With DFT-PBE, we obtain for NaGe3P3 (space group No. 26) (-3% (001) biaxial strain) an orientationally averaged effective hole mass (harmonic average) of 0.796 m_0, a strain energy per atom of 10.19 meV/atom and a mean in-plane stress σ∥ (positive = tensile) of -2.376 GPa.
Calculations on Cu3TeS3Cl (space group R3m) (+1% biaxial strain in the (11-20) plane) with DFT-r2SCAN (remark: doubtful) yield an orientationally averaged effective hole mass (harmonic average) of 0.971 m_0.
With DFT-PBEsol, we obtain for MoW3Se6Te2 (space group No. 25) ([001] axis strained uniaxially by -1%) (remark: doubtful) an orientationally averaged effective hole mass (harmonic average) of 0.589 m_0.
Calculations on SiWO5 (space group Pm) (+0.5% biaxial strain in the (001) plane) with DFT-PBE (remark: doubtful) yield an orientationally averaged effective hole mass (harmonic average) of 3.664 m_0.
Calculations on GaInSc2Cd2O8 (space group No. 12) with WC (remark: doubtful) yield an orientationally averaged effective hole mass (harmonic average) of 1.596 m_0.
With PBEsol+U, we obtain for AlInCdO4 (space group No. 160) an orientationally averaged effective hole mass (harmonic average) of 2.585 m_0.
Calculations on Si5GeN8 (space group Cc) (+6.75% shear strain between [001] and [010]) with AM05 (remark: doubtful) yield an orientationally averaged effective hole mass (harmonic average) of 1.386 m_0.
With DFT (LDA), we obtain for MoWSTe3 (space group No. 156) (-2.4% (0001) biaxial strain) (remark: doubtful) an orientationally averaged effective hole mass (harmonic average) of 1.887 m_0.
With DFT-PBEsol, we obtain for ordered Cd0.5Zn0.5Cl2 (space group No. 82) (-1% (100) biaxial strain) an orientationally averaged effective hole mass (harmonic average) of 1.148 m_0.
With DFT-PBEsol, we obtain for In3AlGa2P6 (space group P31m) (-1% biaxial strain in the (0001) plane) an orientationally averaged effective hole mass (harmonic average) of 0.246 m_0, a strain energy per atom of 2.255 meV/atom and a mean in-plane stress σ∥ (positive = tensile) of -1.627 GPa.
Calculations on NaLaHf2O6 (space group I-42m) with DFT-r2SCAN yield an orientationally averaged effective hole mass (harmonic average) of 1.197 m_0.
With mBJ, we obtain for TaPb2BiO6 (space group No. 12) an orientationally averaged effective hole mass (harmonic average) of 0.528 m_0.